* tetragonal Ag1 In5 S4 Te4 (P$\bar{4}$2m): r2SCAN+rVV10 largest longitudinal-mode acousto-optic figure of merit 85.94 10⁻¹⁵ s³/kg, Brillouin figure (n⁷p²/ρv)_max 1645 10⁻⁹ m² s/kg, dn_avg/dP 36.38 10⁻³ per GPa, max. stress optical coefficient (SOC) 43.79 per TPa
* Ag4HgI6 (Cc): Boltzmann equation in r2SCAN mean relative phonon linewidth at room temperature (BTE, r2SCAN) 26.32 %
* tetragonal Al2 As1 Bi1 (I$\bar{4}$2d): HSE06+D3 calculated smallest direct band-gap energy E$_{g}$,dir 1.49 eV, mass density 5.42 g/cm3, formation energy with respect to competing phases 64 meV/atom
* beta-NaFeO2-type zinc germanium dinitride: r2SCAN formation energy from the elements -0.32 eV atom⁻¹
* orthorhombic Hf6 N1 Zr3 (1 3 0) (Cmc2$_{1}$): r2SCAN workfunction 3.14 eV
* orthorhombic Cl1 N1 Si1 (Pca2$_{1}$), temperature: 300: Boltzmann equation in the hybrid HSE06+D3 average lattice thermal conductivity at room temperature from the Boltzmann transport equation (HSE06) 13.64 W/mK, lowest principal lattice thermal conductivity (LTC) at room temperature from an HSE06 phonon BTE calculation 1.15 W/mK, κ$_{L}$ anisotropy (max/min) at room temperature from the HSE06 phonon BTE 19.25, average phonon linewidth as a percentage of frequency at room temperature from a BTE calculation at the HSE06 level 0.82 %, coherence fraction κ$_{C}$/κ$_{L}$ at room temperature (HSE06, BTE) 1.59 %
* ZrSnO4 (P2/c): r2SCANh average volume per atom 12.1 Å3/atom
* C15 ScFe$_{2}$: phonons alone in PBEsol, with the spins held in order, at 300 K electron MFP for e-ph scattering ℓ$_{e}$-ph(300 K) 7.2 nm, ρ$_{ph}$(300 K) 20.80 μΩ-cm